Crystal  System  Theory  Remark  Core-level Zn 2p binding-energy shift (relative to its element's mean in the defect-free film) [eV]
In-Ga-Zn oxide (amorphous, 1:1:2 metal atomic ratio)  Zn atom (neighbours O at 1.89, 1.98, 2.04 and 2.07 Å; nearest metal Ga at 2.70 Å; 3.66 Å from the defect) at an O vacancy (charge +2; the missing O was bonded to 2 In and 1 Ga; nearest metals In at 2.3 Å, In at 2.3 Å, Ga at 3.2 Å, Ga at 3.3 Å and Ga at 3.3 Å)  HSE06 ΔSCF on r2SCAN geometries  not checked against measurements; a learned potential made the glass; includes a lasting rearrangement of the glass; without the cell's charged background, about 0.2 eV higher per unit of positive charge  -0.13
amorphous Ga-Zn mixed oxide with a molar Ga-to-Zn ratio of 1:1  Zn atom (neighbours O at 1.89, 2.02, 2.06 and 2.15 Å; nearest metal Ga at 2.80 Å; 2.44 Å from the defect) at interstitial H (charge +1; as a hydroxyl; nearest metals Zn at 2.4 Å, Zn at 2.5 Å, Zn at 2.5 Å, Ga at 3.0 Å and Zn at 3.0 Å)  r2SCAN ΔSCF  not checked against measurements; a learned potential made the glass; without the cell's charged background, about 0.2 eV higher per unit of positive charge  0.57
In-Ga-Zn oxide (amorphous, 1:3:6 metal atomic ratio)  Zn atom (neighbours O at 1.96, 1.97, 2.00 and 2.04 Å; nearest metal Zn at 2.68 Å), melt-quench model no. 6, without defects  LAK ΔSCF on r2SCAN geometries  not checked against measurements; a learned potential made the glass  0.00
In-Ga-Zn oxide (amorphous, 2:1:3 metal atomic ratio)  Zn atom (with a share of the trapped electrons; neighbours O at 1.92, 1.97 and 1.97 Å; nearest metal In at 2.80 Å; 4.25 Å from the defect) at interstitial H (charge -1; as a hydroxyl; nearest metals Zn at 2.5 Å, In at 2.7 Å, Zn at 2.7 Å, Zn at 2.8 Å and In at 3.1 Å)  LAK ΔSCF on r2SCAN geometries  not checked against measurements; a learned potential made the glass; metals trap two of the electrons, and in HSE06 such forms are almost never as stable as charge +1; includes a lasting rearrangement of the glass; without the cell's charged background, about 0.2 eV higher per unit of positive charge  0.25